Q: What does RPBE give for SiH<sub>3</sub> adsorbate on TiN(111) capped with a saturated NH layer in place of the next N layer (coverage 1.08 per nm², intact) (remark: an idealized termination)?
A: The shortest adsorbate–surface Si–N distance is 1.76 Å.